Within GGA-PBEsol, GaAl₃Sb₄ (I4̄2m, tetragonal) is found to have a B_0 of 53 GPa.

Within vdW-DF-cx, Ba₄CoCuAg₂N₂ (I4/mmm, tetragonal) is found to have a theoretical band gap E_g of 0.00 eV.

HfTiZn4Al2 (P-6m2) was studied in PET-OMat-S (machine-learned potential), where its B_0 equals 93 GPa.

Within PET-OMAD-S (machine-learned potential), IrPTe (P213) is found to have a B_0 of 160 GPa.

KF₂ (R3̄m, rhombohedral) was studied in r²SCAN, where its lattice constant a equals 4.313 Å, its c equals 23.45 Å, its theoretical density equals 2.034 g cm⁻³ and its average nearest-neighbor distance equals 2.093 Å.

Within r²SCAN, La2LiZnSi2 (P-6m2) is found to have a resistivity ρ at 300 K of 95.0 micro-ohm cm.

Mg₃Co₂Ga (P4/mmm, tetragonal) was studied in HSE (remark: doubtful: it relaxed to a cell whose proportions differ from the given one's by over 8%; without LO-TO splitting), where its highest phonon wavenumber at q = 0 (without LO–TO splitting) equals 264 cm-1.

Within r²SCAN, Sc₆CoO₁₂ (R3̄, rhombohedral) (remark: without LO-TO splitting) is found to have a highest phonon wavenumber at q = 0 (without LO–TO splitting) of 682 cm-1.

Within PET-MAD-S 1.6 (machine-learned potential), PbSn₂SSe₂ (P3̄m1, trigonal) is found to have a formation energy per atom of -0.50 eV/atom.

EuLaZn₃In (P3m1, trigonal) was studied in GGA-PBEsol, where its theoretical density equals 7.240 g cm⁻³, its average nearest-neighbor distance equals 2.852 Å, its lattice constant a equals 4.653 Å, its c equals 7.361 Å and its average of the 14 shortest interatomic distances from the Eu site equals 3.339 Å.

YAlSi (P-6m2) was studied in GGA-PBEsol, where its formation energy per atom equals -0.66 eV/atom.

Within HISS, AcAgOSe (P4/nmm, tetragonal) is found to have a theoretical minimum vertical band gap of 2.397 eV.